Calculated properties

(11-20) CrWN2 surface in R3m, thickness t = 8.5 Å | DFT (r2SCAN) (remark: not the ground state) | γ_surf 2.07 J m⁻²